{"compound": "orthorhombic gallium aluminum arsenide Ga₃Al₄As₇", "space_group": "Imm2, orthorhombic", "system": "neutral antisite arsenic on the aluminum sublattice (As_Al) (site 1 of 2), 28-atom cell, from the pure elements", "method": "vdW-DF3-opt1", "remark": "doubtful: it includes the strain energy of another functional's geometry", "E_form [eV]": 2.4}
{"compound": "In3AlO6", "space_group": "P-6m2", "system": "neutral O vacancy (next to 3 Al), 30-atom cell, from the pure elements", "method": "r²SCAN+D3(BJ)-ATM", "E_form [eV]": 6.2}
{"compound": "triclinic intermetallic Pd₇Cu₄In", "space_group": "P1̄, triclinic", "system": "neutral antisite palladium on the copper sublattice (Pd_Cu) (next to 3 Cu and 9 Pd), 24-atom cell, from the pure elements", "method": "PBEsol", "E_form [eV]": 0.0}
{"compound": "monoclinic magnesium zirconium niobium oxide MgZrNb₂O₈", "space_group": "P2, monoclinic", "system": "neutral missing oxygen atom (v_O) (site 3 of 4), 48-atom cell, from the pure elements", "method": "PBEsol", "E_form [eV]": 6.6}
{"compound": "InAl3P2As2", "space_group": "P3m1", "system": "neutral P-on-Al antisite (next to 4 P), 32-atom cell, from the pure elements", "method": "PET-OMat-S+D3(BJ) (machine-learned potential)", "E_form [eV]": 2.5}
{"compound": "orthorhombic tantalum vanadium oxide TaVO₅", "space_group": "Pmc2₁, orthorhombic", "system": "neutral missing tantalum atom (Va_Ta), 28-atom cell, from the pure elements", "method": "PBEsol", "E_form [eV]": 16.8}
{"compound": "monoclinic Cd₂S₅SeZn₄", "space_group": "Cm, monoclinic", "system": "neutral interstitial selenium (Seᵢ), 36-atom cell, from the pure elements", "method": "MACE-MPA-0 (machine-learned potential)", "E_form [eV]": 1.7}
{"compound": "orthorhombic intermetallic IrCuIn₄", "space_group": "Fmmm, orthorhombic", "system": "neutral missing iridium atom (v_Ir), 24-atom cell, from the pure elements", "method": "PBEsol", "E_form [eV]": 0.9}
{"compound": "monoclinic GaIn₃Se₂Te₂", "space_group": "Pm, monoclinic", "system": "neutral missing indium atom (v_In) (next to 1 Ga, 1 Se and 2 Te), 32-atom cell, from the pure elements", "method": "rVV10", "E_form [eV]": 1.9}
{"compound": "monoclinic Cd₅PbS₃Se₃", "space_group": "Cm, monoclinic", "system": "neutral lithium interstitial (Liᵢ), 36-atom cell, from the pure elements", "method": "MACE-MPA-0+D3(BJ) (machine-learned potential)", "E_form [eV]": -1.2}
{"compound": "orthorhombic barium strontium titanium oxide Ba₂SrTi₃O₉", "space_group": "Cmm2, orthorhombic", "system": "neutral missing oxygen atom (v_O) (site 4 of 4), 30-atom cell, from the pure elements", "method": "r2SCAN", "E_form [eV]": 5.8}
{"compound": "Zr3C2Sn", "space_group": "P63/mmc", "system": "neutral C vacancy, 36-atom cell, from the pure elements", "method": "r2SCAN", "E_form [eV]": 3.0}
{"compound": "tetragonal intermetallic CaY₃Ag₄", "space_group": "P4/mmm, tetragonal", "system": "neutral interstitial yttrium (Yᵢ), 32-atom cell, from the pure elements", "method": "r2SCAN", "E_form [eV]": 3.2}
{"compound": "rhombohedral Bi₂GeMnS₆", "space_group": "R3, rhombohedral", "system": "neutral missing bismuth atom (v_Bi) (site 1 of 2), 30-atom cell, from the pure elements", "method": "PBEsol", "remark": "not the ground state", "E_form [eV]": 1.7}
{"compound": "CaAu2Ge2", "space_group": "I4/mmm", "system": "neutral Ca-on-Au antisite, 25-atom cell, from the pure elements", "method": "PBEsol", "E_form [eV]": -0.2}
{"compound": "Cd6HgS4Se3", "space_group": "R3m", "system": "neutral Hg-on-S antisite (site 1 of 4), 42-atom cell, from the pure elements", "method": "r2SCAN", "remark": "doubtful", "E_form [eV]": 3.7}
{"compound": "tetragonal intermetallic MgLaCoAl₂", "space_group": "P4/mmm, tetragonal", "system": "neutral antisite aluminum on the lanthanum sublattice (Al_La), 30-atom cell, from the pure elements", "method": "PBEsol", "E_form [eV]": 2.5}
{"compound": "tetragonal intermetallic PdCuAl₂", "space_group": "P4/mmm, tetragonal", "system": "neutral antisite copper on the palladium sublattice (Cu_Pd), 32-atom cell, from the pure elements", "method": "AM05", "remark": "doubtful: it includes the strain energy of another functional's geometry", "E_form [eV]": 1.5}
{"compound": "tetragonal intermetallic Ba₂Pt₄Ga₃Sn", "space_group": "P4̄m2, tetragonal", "system": "neutral helium interstitial (Heᵢ), 30-atom cell, from the pure elements", "method": "PBEsol", "E_form [eV]": 1.4}
{"compound": "monoclinic Cs₂NiP₂S₆", "space_group": "P2₁/c, monoclinic", "system": "neutral missing phosphorus atom (v_P), 44-atom cell, from the pure elements", "method": "PBEsol", "remark": "doubtful", "E_form [eV]": 1.7}
{"compound": "orthorhombic lutetium aluminum oxide LuAlO₃", "space_group": "Imma, orthorhombic", "system": "neutral lithium interstitial (Liᵢ), 40-atom cell, from the pure elements", "method": "WC", "remark": "doubtful: it includes the strain energy of another functional's geometry", "E_form [eV]": 4.1}
{"compound": "cubic intermetallic Fe₃Sn₇", "space_group": "Im3̄m, cubic", "system": "neutral boron interstitial (Bᵢ), 40-atom cell, Fe-rich", "method": "r²SCAN+rVV10", "E_form [eV]": 1.4}
{"compound": "monoclinic barium gallium oxide BaGa₄O₇", "space_group": "C2/c, monoclinic", "system": "neutral missing oxygen atom (v_O) (site 4 of 4), 24-atom cell, from the pure elements", "method": "MACE-MPA-0 (machine-learned potential)", "E_form [eV]": 4.8}
{"compound": "Mg6ZnAl", "space_group": "P3m1", "system": "neutral Zn-on-Mg antisite (site 2 of 2), 72-atom cell, from the pure elements", "method": "PBEsol", "E_form [eV]": 0.1}